Computed values

Tb-Ni-In compound TbNi2In (space group No. 51) / r2SCAN / energy of formation: -0.49 eV/atom
GeP4SnZn2 (space group No. 82) / G0W0 with spin-orbit coupling / computed band gap: 1.93 eV